Computed values

r²SCAN run on TaV2Fe3 in P4/mmm finished: volume per atom = 12.3 Å³/atom
r²SCAN run on Ca3Mg4 in P63/m finished: volume per atom = 30.5 Å³/atom
HISS run on Hf2TaNbCr2N6 in C2 (remark: doubtful) finished: volume per atom = 10.6 Å³/atom
r²SCAN run on MgZn2NiO4 in Cmmm finished: volume per atom = 9.5 Å³/atom
SevenNet-l3i5 (machine-learned potential) run on GdNbO4 in P2/c finished: volume per atom = 13.0 Å³/atom
EAM (force field) run on MoCo8 in I4/mmm (remark: doubtful: it relaxed to a cell whose proportions differ from the given one's by over 8%) finished: volume per atom = 11.7 Å³/atom
PBEsol run on CaLa2Pd in Pnma finished: volume per atom = 30.3 Å³/atom
PET-OMAD-S (machine-learned potential) run on PtPd4Cu4 in I4/mmm finished: volume per atom = 13.3 Å³/atom
PBEsol run on Zn2HgBiI3 in Pm finished: volume per atom = 36.9 Å³/atom
SevenNet-0 (machine-learned potential) run on FeIr2Co4 in Amm2 finished: volume per atom = 12.1 Å³/atom
r²SCAN run on Ba2Sc2Cu2TeSe5 in Amm2 finished: volume per atom = 25.4 Å³/atom
HSE06 run on AuCu2Ag in P4/mmm finished: volume per atom = 14.8 Å³/atom
SevenNet-0 (machine-learned potential) run on In2Al2Se3S in Cm finished: volume per atom = 30.7 Å³/atom
PBEsol run on Fe2CuAl3 in P4/mmm finished: volume per atom = 12.0 Å³/atom
PET-OMat-S (machine-learned potential) run on Ga4PSb3 in Cm finished: volume per atom = 27.7 Å³/atom
HSE06 run on Mg2Zn3S3O2 in P1 finished: volume per atom = 16.6 Å³/atom